Simulation summary

## Zr2CoRuSi2 (space group C2/m)
SevenNet-l3i5 (machine-learned potential) results
energy of mixing ΔE_mix (reference states: ZrCoSi and ZrRuSi, both in space group Cmcm): -28.71 meV atom⁻¹